CuCo₂Sn₂ intermetallic (Pmma), point defect Al(Sn) (6-fold site), 12.5% Al-doped by r²SCAN -> DOS within ~0.4 eV of E_F 0.578 states/eV per atom, spin polarization around the Fermi energy -21.04 %, net spin magnetization integrated over the cell 4.586 Bohr magnetons, maximum spin magnetic moment on a single atom 0.992 Bohr magnetons
B20 cobalt monosilicide (P2₁3), point defect Rh(Si), substituted fraction x = 1/16 by HSE (remark: doubtful: it includes the strain energy of another functional's geometry) -> energy of substitution 2.57 eV